Simulation summary

Compound, System, Method, Remark, "Core-level Pt 4f7/2 binding energy (from the Fermi level, calibrated to one measured line) [eV]", Core-level Pt 4f7/2 binding-energy shift (relative to the substrate's own line) [eV]
clean (111) surface of platinum, "surface Pt atom (bonded to 9 Pt, and to Si of the adsorbate; 0.1 Å above the adsorbate-free surface's top heavy atom) beside reacted Si2H6 (split into 2 × SiH (on Pt) and 4 × H (on Pt)), adsorption density 0.94 nm⁻²", PBEsol ΔSCF on r2SCAN+rVV10 geometries, "its lab check passed, but had no case like this; other products may be lower", 71.39, 0.32